Calculated properties

Formula, Space group, Case, Theory, Calculated band gap [eV], experimental value
MgHgZn2TeSe3, "Cm, No. 8", -, TASK, 2.2, -
RuIn3, "P42/mnm, No. 136", -, r2SCAN+rVV10, 0.3, -
Cu2Ga3Sn, "Cmmm, No. 65", -, r2SCAN+SOC, 0.0, -
MnB, "Cmcm, No. 63", (010) plane strained biaxially by +0.8%, DFT (LDA), 0.0, "unstrained MnB (Pnma): band gap 0 eV (a metal, no gap)"
CaMgCu2As2, "P-3m1, No. 164", -, HSE12s, 0.5, -
RbTaCl6, "R-3m, No. 166", -, DFT-HSE06, 3.9, -
CoMoAs2, "P63/mmc, No. 194", -, DFT (LDA), 0.0, -
WTiSn2Se8, "C2/m, No. 12", -, vdW-DF-C09, 0.0, -
InGaAlSb3, "Cm, No. 8", +3% uniaxial deformation along [001], TPSSh, 0.8, -
C38H22, "P21/c, No. 14", at 2 gigapascals, r2SCAN+D3(BJ), 1.3, -
C6H8Cl2N2Ni, "P2/c, No. 13", -, DFT-r2SCAN, 1.2, -
YBiO4, "I41/amd, No. 141", -, MGGAC, 1.7, -